Simulation summary

Compound	Space group	System	Functional	Remark	Result
rhombohedral LaAlO3	R-3c	Mg on Al's site, in its lowest form at each charge	HSE06	rough, as the host's stress is far from linear; the supercell may bias an open shell's anisotropy; not checked against measurements	(+1/0) charge transition level above the VBM at -1.5% hydrostatic volume change 0.206 eV; (+1/0) charge transition level above the VBM at +1.5% hydrostatic volume change 0.241 eV; thermodynamic transition level ε(+1/0) relative to the valence band maximum under +2% biaxial strain in the (001) plane 0.252 eV; Fermi level above E_V at which the stable charge state changes between +1 and 0, for the lowest-energy defect orientation at -1% strain under uniaxial stress along [100] 0.130 eV; Fermi level above E_V at which the stable charge state changes between +1 and 0, for the lowest-energy defect orientation at +1% strain under uniaxial stress along [100] 0.193 eV
Ta2N	P-3m1	randomly distributed substitutional Mo on Ta sites, 18% of Ta sites, equivalent to 12.1 per 100 total lattice sites	PBEsol	a cell changed shape, which a film might not allow	Fermi-level DOS per atom 0.46 states/(eV atom)
conversion of hexafluoroacetylacetonate and H2O to hexafluoroacetylacetone (enol) and OH on rhodium (211) (all species adsorbed)	-	Hhfac: hexafluoroacetylacetone (enol), hfac: hexafluoroacetylacetonate	RPBE//rev-vdW-DF2	-	activation barrier from reactants adsorbed at infinite separation 0.51 eV
monoclinic (P21/c) Hf0.5Zr0.5O2 with Eu on 18.8% of the cation sites and compensating vacancies on 4.69% of the O sites	-	stress-free, one quasi-random Hf13Zr13Eu6O61 cell	r²SCAN+rVV10	not checked against measurements	average high-frequency dielectric constant ε_∞ 4.56
non-crystalline InGaZnO4	-	O atom (bonded to 2 Ga and 1 Zn; 3.04 Å from the defect) at interstitial H (charge -1; as H on metal; nearest metals Zn at 1.7 Å, Zn at 1.7 Å, In at 2.6 Å, Ga at 3.3 Å and Zn at 3.3 Å)	r2SCAN	not checked against measurements; a learned potential made the glass; usually not the lowest form at this charge; without the cell's charged background, about 0.2 eV higher per unit of positive charge; with the core hole its sign may differ	initial-state chemical shift of the O 1s binding energy from its mean in the defect-free film 0.13 eV; O 1s binding energy shift without final-state effects, relative to the same atom in the absence of the defect 0.04 eV
isolated neutral O–Mo atom pair	-	lowest-lying state found, classical elastic scattering, repulsive part of the interaction, vs. relative kinetic energy	scalar-relativistic CCSD(T)	not checked against measurements	MTCS at 100 eV 2.49 Å²; MTCS at 300 eV 1.57 Å²; MTCS at 1000 eV 0.797 Å²
the gas-phase dissociative ionization e⁻ + CHF2Cl → CF2Cl + H⁺ + 2 e⁻	-	-	PBE0-D3(BJ)//ωB97X-D3(BJ)	-	E_th (thermochemical, 0 K) 17.75 eV
α-quartz GeO2	P3121	Ga on Ge's site, in the growth that favours it most, with chemical potentials relative to the elements of -3.61 eV for Ga and -3.08 eV for Ge	r²SCAN with HSE06 band edges	not checked against measurements	formation energy at the VBM for charge state -1 4.44 eV; defect formation energy E^f for a mid-gap Fermi level 1.70 eV
SiH3 adsorbed on the silicon-terminated (112) face of tetragonal MoSi2 already covered with 19.4 molybdenum atoms per square nanometer	-	lateral cell area: 1.24 nm²	r²SCAN+rVV10//rev-vdW-DF2	the same calculation in rev-vdW-DF2 missed its lab check on clean surfaces; the surface itself rearranges; an adsorbed state may be short-lived	formation energy referenced to gas-phase SiH4 and H2 -3.01 eV; E_ads − E_ads(clean surface), positive if weaker -2.16 eV
pyridine adsorbed on dried amorphous SiO2, with strained, exposed Si and 1.4 free OH per nm²	-	molecular adsorption, coverage 0.69 nm⁻²	CCSD(T)-corrected RPA+rSE//r²SCAN+rVV10	this method missed its lab check; one small patch, and a learned potential made the glass; the surface is metastable, as it has a lower form	energy of adsorption, negative when adsorption is favorable -1.83 eV
a-In-Ga-O (cation ratio In:Ga = 2:1)	-	O atom (bonded to 2 In and 2 Ga; 3.65 Å from the defect) at an O vacancy holding two H (charge +2; as one H on metal and a hydroxyl; the missing O was bonded to 4 In; nearest metals In at 2.1 Å, In at 2.2 Å, In at 2.3 Å, In at 2.6 Å and In at 3.6 Å)	LAK on r²SCAN geometries	such values missed their lab check; a learned potential made the glass	C_Q (e²qQ/h) of ¹⁷O -2.34 MHz
initially bare Cu(110), after adsorbing 1.4 N per nm²	-	reaction 1/2 N2(g) → N(surface), 0.72 nm² cell	rev-vdW-DF2//r²SCAN+rVV10	r2SCAN+rVV10 missed its lab check	cumulative average reaction energy up to this coverage, starting from zero 0.92 eV
the gas-phase reaction ZrCp2(OiPr)2 → ZrCp2H(OiPr) + Me2CO	-	-	PBE0-D3(BJ)	-	modulus of the imaginary harmonic frequency of the transition structure 216 cm⁻¹; TS C-H bond distance (cleaving bond) 1.836 angstrom; TS Zr-O bond distance (cleaving bond) 2.762 angstrom; d_TS(Zr-H), forming bond 1.897 angstrom
O in place of one Ta atom 4.0 Å below the Al-terminated Al3Ta(110) surface	-	O relaxes off the site	rev-vdW-DF2	-	perpendicular height of oxygen measured from the outermost atoms of the clean surface -3.93 angstrom; distance of O from the ideal lattice position 1.55 angstrom; nearest-neighbor O–Al distance 1.97 angstrom; QTAIM charge of O -1.82 e; largest host-lattice atomic displacement u_max 0.12 angstrom
O vacancy with added NH near the a-HfO2/a-In2O3 interface	-	1.3 Å deep in a-In2O3, measured from interface 1	HSE06	one site in one model; a nearby site is lower; a lower state of another sort isn't counted; a lower structure may be missing; its depth differs with its charge; not checked against measurements	E_b (positive if bound) relative to an isolated NH radical at fixed charge +2 1.29 eV
m-ZrO2	-	complex of F on the O site and a missing O atom, charge -1, on the O site with 4 Zr at 2.15 to 2.27 Å and the O site with 3 Zr at 2.05 to 2.16 Å, atom: F with 3 Zr at 2.13 to 2.28 Å and 3 O at 2.54 to 2.71 Å, part of the defect	r²SCAN ΔSCF	such values missed their lab check, which had only other elements	F 1s core-level binding energy shift relative to substitutional F on the O site in charge state +1 -0.65 eV; F 1s BE shift due to initial-state effects, relative to the F-on-O defect at q = +1 -0.51 eV; core-hole screening contribution to the F 1s binding-energy shift with respect to substitutional F_O with charge +1 -0.14 eV
the gas-phase dissociative electron attachment e⁻ + IrCp(CO)(OH2) → IrCp(CO)⁻ + H2O	-	-	PBE0-D3(BJ)//ωB97X-D3(BJ)	not checked against measurements	E_th (thermochemical, 0 K) -0.76 eV
non-crystalline In–Ga–Zn oxide with [In]:[Ga]:[Zn] = 1:1:4	-	Zn atom (neighbours O at 1.95, 1.98, 2.08 and 2.18 Å; H at 1.73 Å; nearest metal Zn at 3.06 Å; 1.73 Å from the defect) at interstitial H (charge 0; as H on metal; nearest metals Zn at 1.7 Å, Zn at 2.0 Å, Zn at 3.0 Å, Zn at 3.2 Å and In at 3.3 Å)	r2SCAN	a learned potential made the glass; the structure isn't a minimum in HSE06; this form is never the stable one in HSE06	spin-up minus spin-down s-electron count in the atomic PAW sphere -0.014 electrons; on-site p spin magnetisation within the PAW radius 0.012 electrons; d-projected spin population within the atomic PAW sphere 0.082 electrons
the aqueous cleavage of the Si-O bond of Si(OH)3-OSiH3 (a cluster model of SiO2) by H2PO4⁻	-	3 further explicit waters, etchant at 1 mol/L, associative path	PBE0-D3(BJ)/SMD//B3LYP-D4	this method missed its lab check	overall free-energy barrier ΔG‡ (25 °C, largest climb from the reactants or any earlier minimum) 65.4 kJ/mol; log10 of the reaction rate per bond in 1/s from the Eyring equation at 25 °C with 1 M etchant 1.3
isolated neutral K–Ca atom pair	-	lowest-lying state found, unrestricted orbitals	scalar-relativistic Hartree-Fock	unlike r2SCAN's	net number of unpaired electrons at 1 Å 5; net number of unpaired electrons at 1.1 Å 5
ZrF4 bulk	C2/c	etch reaction ZrF4(s) + 2 HBr(g) → ZrF2Br2(g) + 2 HF(g)	ωB97M-V//r²SCAN+rVV10	only r2SCAN+rVV10 has a lab check's verdict	net reaction energy per atom removed 3.05 eV
the reaction H2* → 2 H* on Al/Ni-terminated NiAl(110) precovered with 12.8 Al per nm²	-	0.94 nm² cell	optB88-vdW//rev-vdW-DF2	not checked against measurements	reaction energy with each species adsorbed separately -0.15 eV
solid Mn(C5H4tBu)2	-	molecular crystal, space group P21/c, Z = 2 in the primitive cell	rev-vdW-DF2	-	average Mn-C bond distance 2.121 angstrom; smallest intermolecular C–H separation 2.67 angstrom; shortest intermolecular d(H···H) 2.16 angstrom; shortest intermolecular d(C···C) 3.66 angstrom
solid In(Me)3	-	molecular crystal, space group R3	rev-vdW-DF2	this method missed its lab check on differences between like compounds; this functional's sublimation energies depend on the pseudopotentials	E_sub (no ZPE or thermal corrections) 64.7 kJ/mol; enthalpy of sublimation at 298 K 56.8 kJ/mol; energy required to separate the crystal into isolated molecules frozen at their crystal geometry 68.7 kJ/mol; energy change on relaxing an isolated molecule from its crystal geometry -4.0 kJ/mol
isolated neutral Zn–Te atom pair	-	zero of energy at infinitely separated atoms, lowest electronic state obtained	scalar-relativistic ωB97M-V	not checked against measurements	interatomic potential at 2.2 Å -0.530 eV; interatomic potential at 2.4 Å -0.691 eV
dissociation step *CHCC → *CH + *C2 on the (110) facet of CoAl terminated by both Al and Co	-	-	rev-vdW-DF2	not checked against measurements; the program warned about an electronic state	reaction energy with each species adsorbed separately -0.06 eV
an O vacancy with added H near the interface of amorphous Al2O3 on amorphous InGa3Zn2O8	-	2.6 Å into the amorphous InGa3Zn2O8 from interface 1	HSE06	one site in one model; includes a wider rearrangement of the stack; a lower structure may be missing; the passivant doesn't stay bonded at the defect; not checked against measurements	E_bind (> 0 if bound) relative to interstitial H 5.5 Å into amorphous InGa3Zn2O8, E_F at VBM (a-InGa3Zn2O8) -0.42 eV; binding energy (positive if bound) relative to interstitial H 5.5 Å into the amorphous InGa3Zn2O8, Fermi level at mid-gap of amorphous InGa3Zn2O8 -0.42 eV
(Ga2Al)≡N• dangling bond near the Si3N4/polar Al0.25Ga0.75N interfaces	-	1.0 Å into the Al0.25Ga0.75N from interface 2, the N face, (000-1), of Al0.25Ga0.75N against Si3N4, total charge +1, reaction: N-H + H on an anion → bare N + H2	HSE06	one path at one site in one model; the bonds that change differ from those named; the end was held apart, and is no minimum; the H2 is bound to the site; a doubtful saddle; no saddle lies above both ends; more than one step, with one saddle converged; a lower spin state wasn't relaxed; not checked against measurements	backward barrier 0.00 eV
interstitial O near the interface of amorphous Al2O3 on amorphous InGaZnO4	-	2.3 Å into the amorphous Al2O3 from interface 1, bonded to 1 Al + 1 In + 1 O at charge +1, bonded to 2 Al + 1 In at charge -2	HSE06	one site in one model; includes a wider rearrangement of the stack; not converged with the cell's size; this method missed its lab check	thermodynamic charge-state transition energy (+1/0) measured from the valence band top of amorphous InGaZnO4 1.05 eV; energy from the +1/0 transition level up to the amorphous InGaZnO4 CBM 1.57 eV; thermodynamic charge-state transition energy (+1/0) measured from the valence band top of amorphous Al2O3 0.75 eV; energy from the +1/0 transition level up to the amorphous Al2O3 CBM 4.69 eV; thermodynamic charge-state transition energy (0/-2) measured from the valence band top of amorphous InGaZnO4 1.58 eV; energy from the 0/-2 transition level up to the amorphous InGaZnO4 CBM 1.04 eV
isolated neutral Y–Re atom pair	-	lowest state found, head-on (180° c.m. scattering), c.m. energies	scalar-relativistic CCSD(T)	not checked against measurements; lacks spin-orbit coupling, which matters here	distance of closest approach at 3 eV 1.771 angstrom; distance of closest approach at 10 eV 1.603 angstrom; distance of closest approach at 30 eV 1.408 angstrom; distance of closest approach at 100 eV 1.167 angstrom
CH2C(O)CHC(CH2)O(ads) → CH2C(O)CHC(CH)O(ads) + H(ads) on Ru(0001) at a CO precoverage of 3.9 nm⁻²	-	lateral cell area: 1.02 nm²	RPBE//rev-vdW-DF2	not checked against measurements	reaction energy with each species adsorbed separately 0.23 eV
atomic O on the Ir(111) surface	-	1.7 O atoms/nm², most stable site	rev-vdW-DF2	this method missed its lab check on pure metals	oxygen chemisorption energy (gas reference: H2O minus H2, exothermic negative) 0.44 eV